Calculated properties

1. (-111) face of β-ZrF₄, reaction Zr(C2H5)3* + F* + Zn(C2H5)2(g) → Zr(C2H5)4* + ZnF(C2H5)(g) at a top Zr atom (originally bonded to 6 F), 1.80 nm² cell: rev-vdW-DF2//r²SCAN+rVV10 (remark: not checked against measurements) reaction energy of the ligand's uptake 1.43 eV
2. fluorinated (-111) facet of m-HfO₂ carrying 18.3 F per square nanometre, reaction Hf(CH3COO)* + F* + CH3COOH(g) → Hf(CH3COO)2* + HF(g) at a top Hf atom (originally bonded to 6 F; already out on the surface, 6.3 Å from its lattice site), in a rebuilt form of the surface, 1.31 nm² cell: rev-vdW-DF2//r²SCAN+rVV10 (remark: not checked against measurements; the surface has many rebuilt forms, and lower ones may exist; the surface is metastable, as it has a lower form) reaction energy of the ligand's uptake -0.20 eV
3. β-ZrF₄(100) with one ZrF₄ adunit, reaction Zr* + F* + CF3COOH(g) → Zr(CF3COO)* + HF(g) at the added Zr atom (originally bonded to 6 F), 1.54 nm² cell: RPBE//r²SCAN+rVV10 (remark: not checked against measurements) reaction energy of the ligand's uptake 0.21 eV
4. α-AlF3(01-12) at its sixfold site, reaction Al(Me2amd)2* + F* + H(Me2amd)(g) → Al(Me2amd)3* + HF(g) (Me2amd = N,N'-dimethylacetamidinate) at a top Al atom (originally bonded to 6 F), 1.92 nm² cell: rev-vdW-DF2//r²SCAN+rVV10 (remark: not checked against measurements; a state may be metastable) reaction energy of the ligand's uptake 1.15 eV
5. fivefold-coordinated site on GaF₃(01-12), reaction Ga(CO)* + CO(g) → Ga(CO)2* at a top Ga atom (originally bonded to 5 F), 2.01 nm² cell: ωB97M-V//r²SCAN+rVV10 (remark: not checked against measurements; a state may be metastable) reaction energy of the ligand's uptake 1.65 eV
6. pristine amorphous Al₂O₃ surface, reaction Al* + CH3OH(g) → Al(OCH3)* + H* (on O) at a top Al atom (originally bonded to 3 O), 1.11 nm² cell: rev-vdW-DF2//r²SCAN+rVV10 (remark: not checked against measurements; one patch of a glass that a learned potential made) reaction energy of the ligand's uptake -2.21 eV
7. BaF₂(111), reaction Ba(OCH3)* + F* + CH3OH(g) → Ba(OCH3)2* + HF(g) at a top Ba atom (originally bonded to 7 F), 1.48 nm² cell: r²SCAN+rVV10 (remark: not checked against measurements) reaction energy of the ligand's uptake 0.88 eV
8. chlorinated monoclinic HfO2(-111), with 9.2 Cl per nm², reaction Hf* + Cl* + CH3COOH(g) → Hf(CH3COO)* + HCl(g) at a top Hf atom (originally bonded to 4 O and 3 Cl), 1.31 nm² cell: RPBE//r²SCAN+rVV10 (remark: not checked against measurements; includes the strain of a crowded layer; may include a rearrangement of the surface) reaction energy of the ligand's uptake -2.14 eV
9. fluorinated β-Ga2O3(010), with 11.6 F per nm², reaction Ga(CF3COO)* + F* + CF3COOH(g) → Ga(CF3COO)2* + HF(g) at a top Ga atom (originally bonded to 3 F and 2 O), 1.37 nm² cell: RPBE//r²SCAN+rVV10 (remark: not checked against measurements; the surface is metastable, as it has a lower form) reaction energy of the ligand's uptake 0.43 eV